Q: What does r2SCAN give for the (-111) surface of Sb17S27 (space group P1)?
A: The surface energy is 0.2 J/m².

Q: What does r2SCAN+U+rVV10 give for the (110) surface of CaFeO2 (space group P-421m)?
A: The surface energy is 1.2 J/m².

Q: What does r2SCAN+rVV10 give for the (110) face of Sn₃PbTe₄ (space group Pm3̄m)?
A: The surface energy is 0.4 J/m².

Task: estimate the r2SCAN+rVV10 result for the (001) surface of BaSrCeBiO6 (space group P-1) (remark: may be polar).
Answer: surface energy 0.9 J/m²

Q: What does r2SCAN+rVV10 give for the (210) face of Ta₂BaKO₆ (space group Fm3̄m)?
A: The surface energy is 1.8 J/m².

Task: estimate the r2SCAN result for the (107) face of Ag₅Mg₂Li₂ (space group I4/mmm).
Answer: surface energy 0.9 J/m²

Q: What does r2SCAN give for the (1̄11) face of Ni₇CoSi₈ (space group P1̄) (NSP calculation)?
A: The surface energy is 1.9 J/m².

Q: What does r2SCAN give for the (112) face of FeCu₄Se₄ (space group I4̄2m)?
A: The surface energy is 0.4 J/m².

Q: What does r2SCAN give for the (110) face of Ga₃Ag₅Mg₂ (space group P4/mmm)?
A: The surface energy is 0.6 J/m².

Task: estimate the r2SCAN result for the (210) surface of Ta3SiN4 (space group Pm-3m) (remark: perhaps lowered by a distortion).
Answer: surface energy 0.3 J/m²

Q: What does r2SCAN give for the (111) surface of half-Heusler MgNiSb (space group F-43m) (no spin)?
A: The surface energy is 1.1 J/m².

Q: What does r2SCAN+rVV10 give for the (213̄4) face of Pb₂SeS (space group R3̄m)?
A: The surface energy is 0.4 J/m².

Q: What does r2SCAN give for the (001) face of Bi₂Y₂O₇ (space group P2₁)?
A: The surface energy is 0.7 J/m².

Q: What does r2SCAN give for the (101̄1) face of Nb₂FeBa₃O₉ (space group P3̄m1)?
A: The surface energy is 1.1 J/m².

Task: estimate the r2SCAN result for the (112) face of Er₂B₄C (space group Immm).
Answer: surface energy 1.7 J/m²

Q: What does r2SCAN give for the (10-11) surface of Au8Sn3 (space group R-3c) (remark: perhaps lowered by a distortion)?
A: The surface energy is 0.4 J/m².

Task: estimate the r2SCAN result for the (011) face of Sn₂Mn₃ (space group Pnma).
Answer: surface energy 0.9 J/m²

Task: estimate the r2SCAN result for the (010) face of SnNa₂Se₃ (space group P2₁/c).
Answer: surface energy 0.2 J/m²

Q: What does r2SCAN give for the (202̄3) face of C14 zirconium dialuminide (space group P6₃/mmc)?
A: The surface energy is 1.9 J/m².

Task: estimate the r2SCAN+D4 result for the (0001) face of hcp terbium (space group P6₃/mmc).
Answer: surface energy 1.1 J/m²

Q: What does r2SCAN+rVV10 give for the (101̄) face of dithallium tritelluride (space group C2/c)?
A: The surface energy is 0.3 J/m².

Task: estimate the r2SCAN result for the (221̄) face of CdMg₁₅Te₈S₈ (space group C2).
Answer: surface energy 0.5 J/m²

Q: What does r2SCAN give for the (100) face of Nb₁₄S₅ (space group Pnma)?
A: The surface energy is 1.7 J/m².

Q: What does r2SCAN give for the (0001) surface of ZrPt3 (space group P63/mmc)?
A: The surface energy is 1.8 J/m².